Calculated properties

a 4-layer stack of MoSe2 in AbA BcB CaC BcB stacking (sites lettered from the bottom, anions in capitals) was studied in optB86b-vdW (remark: not checked against measurements), where its vacuum-aligned VBM (upper-side vacuum) equals -5.180 eV and its CBM vs. vacuum (top surface) equals -4.218 eV.
Within LDA, rutile TiO$_2$ with 1 Al_Ti and 1 H_i per 8-f.u. cell (lowest-energy configuration found, (101) film coherently strained to IrO$_2$, space group P1, ideal rutile axes) (remark: not checked against measurements; for one orientation of the dopants) is found to have a lattice parameter a of 4.661 Å, a cell length b of 4.366 Å, a lattice parameter c of 2.919 Å, a V$_f$.u. of 29.70 Å^3 and a maximum absolute deviation of the lattice angles α, β, γ from 90° of 0.6 deg.